{"compound": "manganous fluoride", "space_group": "I4/m", "method": "r2SCAN+U", "formation energy [eV per atom]": -2.90, "expt.": "MnF2 (P42/mnm): formation enthalpy -795.5 kJ/mol, or -2.748 eV/atom (298 K)"}